Calculated properties

crystal; symmetry; method; result
triclinic Ga5Hg4KS12; P1; r²SCAN; "electronic permittivity 5.90; lowest optical vibration at Γ 31 cm⁻¹; highest vibration at Γ, with the longitudinal shift 382 cm⁻¹"
monoclinic Hg3Mg3Li2SiS9; Cm; r²SCAN+rVV10; energy of formation -1.0 eV/atom
cubic AlGa3P4; P-43m; the study of doping limits (r²SCAN, against HSE06's band edges); "p-type doping limit above the valence-band top -0.38 eV; n-type doping limit below the conduction-band bottom -0.29 eV; higher doping limit -0.29 eV"
trigonal Ta12KN16; P-3m1; r²SCAN; "density 10.20 g/cm³; cohesive energy 6.89 eV/atom; states at Fermi level 0.363 per eV per atom"